Calculated properties

When Au2B3 (P63/mmc) is calculated with GGA-PBE (remark: doubtful), the unit-cell edge length c is 15.24 angstrom.
We ran GGA-PBE on PdNi (P-6m2) ((10-10) biaxial strain, ε = -0.75%) and found that its unit-cell edge length c is 4.197 angstrom, its mass density is 10.29 g/cm3, its mean NN distance is 2.613 angstrom, its shortest Ni–X distance (X in the first shell) is 2.613 angstrom, its distance from nickel to the furthest atom in its first coordination sphere is 2.718 angstrom and its strain perpendicular to the (10-10) plane is 0.853 %.
When ordered Ba0.5Sr0.5TaO3 (P4/mmm) (-1.6% [100] uniaxial strain) is calculated with GGA-PBEsol, the unit-cell edge length c is 8.133 angstrom, the mass density is 8.591 g/cm3, the mean NN distance is 2.177 angstrom, the shortest Ta–X distance (X in the first shell) is 1.994 angstrom, the distance from tantalum to the furthest atom in its first coordination sphere is 2.060 angstrom and the mean strain normal to the load axis is 0.386 %.
We ran GGA-PBE on ferroelectric LiNbO3 (R3c) (+1.2% biaxial strain in the (11-20) plane) and found that its unit-cell edge length c is 14.18 angstrom, its mass density is 4.434 g/cm3, its mean NN distance is 1.923 angstrom, its shortest O–X distance (X in the first shell) is 1.876 angstrom, its distance from oxygen to the furthest atom in its first coordination sphere is 2.294 angstrom and its strain perpendicular to the (11-20) plane is -0.720 %. In the lab, unstrained LiNbO3 (R3c) shows a = 5.148, c = 13.863 Å (297 K) and a density of 4.7 g/cm³ (single crystal, Li-deficient).
When CoNi4Al5 (P4/mmm) (-1% [100] uniaxial strain) is calculated with GGA-PBEsol, the unit-cell edge length c is 14.44 angstrom, the mass density is 6.135 g/cm3, the mean NN distance is 2.467 angstrom, the shortest Al–X distance (X in the first shell) is 2.456 angstrom, the distance from aluminum to the furthest atom in its first coordination sphere is 2.476 angstrom and the mean strain normal to the load axis is 0.356 %.
We ran PBE+D3(BJ) on AgCuCl2 (P-4m2) (remark: doubtful) and found that its unit-cell edge length c is 3.938 angstrom.
We ran r²SCAN on Mg2GaVP4 (I-4) ((100) biaxial strain, ε = +2%) and found that its unit-cell edge length c is 10.96 angstrom, its mass density is 2.722 g/cm3, its mean NN distance is 2.357 angstrom, its shortest Mg–X distance (X in the first shell) is 2.568 angstrom, its distance from magnesium to the furthest atom in its first coordination sphere is 2.581 angstrom and its strain perpendicular to the (100) plane is -2.513 %.
When Na4Mn4PAs3 (P4mm) (+1.6% biaxial strain in the (100) plane) is calculated with GGA-PBEsol, the unit-cell edge length c is 14.17 angstrom, the mass density is 4.129 g/cm3, the mean NN distance is 2.638 angstrom, the shortest Na–X distance (X in the first shell) is 3.033 angstrom, the distance from sodium to the furthest atom in its first coordination sphere is 3.545 angstrom and the strain perpendicular to the (100) plane is -0.608 %.